Within r²SCAN+rVV10, ordered Zr0.5Ti0.5NI (Pmm2, orthorhombic) is found to have a volume per atom of 22.6 Å³/atom.